Calculated properties

MgZnO2 (magnesium zinc oxide) (P3m1), [0001] axis strained uniaxially by -1.6% by GGA-PBE -> lowest optical phonon at the zone centre (negative if imaginary) 131.5 cm⁻¹, mean electronic relative permittivity 3.767
Li2CuN (lithium copper nitride) (P3m1) by PET-MAD-S 1.6 (machine-learned potential) -> lowest optical phonon at the zone centre (negative if imaginary) 106.5 cm⁻¹
Zn2AsI (P3m1) by LDA -> lowest optical phonon at the zone centre (negative if imaginary) 34.57 cm⁻¹
normal spinel MnGa2O4 by GGA-PBEsol -> lowest optical phonon at the zone centre (negative if imaginary) 128.3 cm⁻¹
In3GaSe4 (indium gallium selenide) (P3m1) by MACE-MPA-0+D3(BJ) (machine-learned potential) -> lowest optical phonon at the zone centre (negative if imaginary) 18.73 cm⁻¹
Cs2AuF4 (cesium gold fluoride) (I4/mmm) by SevenNet-l3i5 (machine-learned potential) -> lowest optical phonon at the zone centre (negative if imaginary) 40.09 cm⁻¹
CdZnS2 (cadmium zinc sulfide) (P3m1), under biaxial strain of +1.5% in the (0001) plane by GGA-PBE -> lowest optical phonon at the zone centre (negative if imaginary) 36.13 cm⁻¹
alpha-Ti, [1-100] axis strained uniaxially by +1.5% by r²SCAN -> lowest optical phonon at the zone centre (negative if imaginary) 148.6 cm⁻¹